{"formula": "zinc-blende GaP", "sg": "F4̄3m", "case": "interstitial Mg atom, in the growth that favours it most, with chemical potentials relative to the elements of -0.67 eV for Mg", "xc": "r²SCAN with HSE06 band edges", "remark": "a lower state may be missing; not checked against measurements", "formation energy with Fermi level at valence band top (charge +2) [eV]": 0.36, "formation energy with Fermi level at valence band top (charge +1) [eV]": 2.46, "formation energy with Fermi level at valence band top (charge 0) [eV]": 3.83, "formation energy with Fermi level in mid gap [eV]": 2.62}
{"formula": "hexagonal La₂O₃", "case": "interstitial Ru atom, in the growth that favours it most, with chemical potentials relative to the elements of 0 eV for Ru", "xc": "r²SCAN with HSE06 band edges", "remark": "a lower state may be missing; an unsure finite-size correction; not checked against measurements", "formation energy with Fermi level at valence band top (charge +6) [eV]": -5.98, "formation energy with Fermi level at valence band top (charge +5) [eV]": -5.90, "formation energy with Fermi level at valence band top (charge +4) [eV]": -4.90}
{"formula": "ferroelectric TaLiO₃", "sg": "R3c", "case": "W atom occupying a Ta lattice site, in the growth that favours it most, with chemical potentials relative to the elements of 0 eV for W and -3.1 eV for Ta", "xc": "r²SCAN with HSE06 band edges", "remark": "not checked against measurements", "formation energy with Fermi level at valence band top (charge +1) [eV]": -3.64, "formation energy with Fermi level at valence band top (charge 0) [eV]": 0.56, "formation energy with Fermi level at valence band top (charge -1) [eV]": 5.00, "formation energy with Fermi level at valence band top (charge -2) [eV]": 9.66, "formation energy with Fermi level in mid gap [eV]": -0.92}
{"formula": "monoclinic Ga₂O₃", "case": "interstitial As atom, in the growth that favours it most, with chemical potentials relative to the elements of 0 eV for As", "xc": "r²SCAN with HSE06 band edges", "remark": "a lower state may be missing; not checked against measurements", "formation energy with Fermi level at valence band top (charge +2) [eV]": -0.03, "formation energy with Fermi level at valence band top (charge +1) [eV]": 2.59, "formation energy with Fermi level at valence band top (charge -1) [eV]": 9.45}
{"formula": "Al₅Y₃O₁₂ garnet", "case": "Ta atom occupying an Y lattice site, in the growth that favours it most, with chemical potentials relative to the elements of 0 eV for Ta and -3.3 eV for Y", "xc": "r²SCAN with HSE06 band edges", "remark": "not checked against measurements", "formation energy with Fermi level at valence band top (charge +2) [eV]": -6.33, "formation energy with Fermi level at valence band top (charge +1) [eV]": -2.76, "formation energy with Fermi level at valence band top (charge 0) [eV]": 2.22, "formation energy with Fermi level at valence band top (charge -1) [eV]": 8.30, "formation energy with Fermi level in mid gap [eV]": -0.07}
{"formula": "In3AlAs4", "sg": "P-43m", "case": "B on In's site, an ordered alloy, in the growth that favours it most, with chemical potentials relative to the elements of -0.24 eV for B and -0.72 eV for In", "xc": "r²SCAN+rVV10 with HSE06 band edges", "remark": "not checked against measurements", "formation energy with Fermi level at valence band top (charge 0) [eV]": 1.53, "formation energy with Fermi level in mid gap [eV]": 1.53}
{"formula": "ordered Ge₀.₂₅Si₀.₇₅", "sg": "P4̄m2", "case": "Ag atom occupying a Ge lattice site, an ordered alloy, in the growth that favours it most, with chemical potentials relative to the elements of 0 eV for Ag and 0 eV for Ge", "xc": "r²SCAN with HSE06 band edges", "remark": "the defect may not keep this charge in a larger cell; not checked against measurements", "formation energy with Fermi level at valence band top (charge -2) [eV]": 4.66}
{"formula": "Cu2O", "sg": "Pn-3m", "case": "Sr on Cu's site, in the growth that favours it most, with chemical potentials relative to the elements of -4.53 eV for Sr and 0 eV for Cu", "xc": "r²SCAN with HSE06 band edges", "remark": "not converged with the cell's size; not checked against measurements", "formation energy with Fermi level at valence band top (charge +1) [eV]": 0.78, "formation energy with Fermi level in mid gap [eV]": 1.79}